According to SCAN, WGeC2 (space group P-4m2) has a heat of formation of 0.78 eV/atom.
According to DFT-PBE, hexagonal tungsten carbide (space group P-6m2) (+2% biaxial strain parallel to (0001)) has a calculated band gap of 0.00 eV. Measurements on unstrained WC (P-6m2) find a band gap of 0 eV (a metal, no gap).
At the DFT-PBEsol level, fluorite-type NbH2 (space group Fm-3m) shows an electronic density of states near the Fermi level (within about 0.2 eV) of 0.321 states/eV per atom, an average vF of 5.572 10⁵ m/s, a Drude ħω_p (rms average over x, y and z) of 6.039 eV and a ρ0λ averaged over transport directions of 8.060 10⁻¹⁶ Ω m².
At the DFT (LDA) level, Pt2CuAl (space group I-4m2) (remark: doubtful) shows an average vF of 6.776 10⁵ m/s.